Calculated properties

Formula & System & Functional & Remark & Arrhenius activation energy of the reaction from the adsorbed state at 250 °C [eV] & log k (base 10, k in s⁻¹) for the surface reaction from the adsorbed state at 250 °C \\
\hline
a-HfO2 (6.7 OH/nm²) & reaction O-H* + Hf(OiPr)4 → O-Hf(OiPr)3* + iPrOH (Hf(OiPr)4 = tetraisopropoxohafnium) at a full inhibitor layer of bis(dimethylamino)dimethylsilane (bound by SiMe2(NMe2)2 + H* → SiC4H12N* + C2H7N; 1.7 per nm²), less one molecule per cell,, supercell area 1.19 nm², p_gas = 10 Pa & transition-state theory on rev-vdW-DF2//r2SCAN+rVV10 & not checked against measurements; crowded by its periodic images; one patch of a glass that a learned potential made; with estimated vibrations & 0.32 & 10.0 \\